Computed values

ordered Hf0.25Ti0.75N [R-3m] by r2SCAN → bulk modulus 283 GPa
BaMgPF [P4/nmm] by r2SCAN → bulk modulus 52 GPa
Ba5B4TeO14 [P4/mnc] by r2SCAN → bulk modulus 77 GPa
Li3FeO3 [Pnma] by r²SCAN+U → bulk modulus 81 GPa
V9O17 [P-1] by r²SCAN+U → bulk modulus 214 GPa
MgB2C2 [Cmce] by r2SCAN → bulk modulus 165 GPa
Zr4Ti3 [P6_3/m] by r2SCAN → bulk modulus 101 GPa
CsNbSBr4 [C2] by r²SCAN+rVV10 → bulk modulus 14 GPa
Hg2CdTe2Se [Imm2] by r2SCAN → bulk modulus 43 GPa
AsTe [Fm-3m] by r²SCAN+rVV10 → bulk modulus 71 GPa
CuNbTe2 [P2_1/m] by r²SCAN+rVV10 → bulk modulus 76 GPa
RaMn2As2 [I4/mmm] by r2SCAN → bulk modulus 49 GPa